Computed values

| formula | space group | theory | result |
|---|---|---|---|
| Mg-Zr-Ag compound Mg4ZrAg | P4/mmm, No. 123 | PET-MAD-S 1.6 (machine-learned potential) | elastic constant C44 58.23 GPa; ν_VRH 0.292; speed of sound (longitudinal, polycrystalline) 4.619 km s⁻¹; polycrystalline transverse sound velocity 2.505 km s⁻¹; θD from elastic constants 303.0 K |
| Ba4Sr2Te3S3 | Cm | r2SCAN | enthalpy of formation -2.21 eV/atom |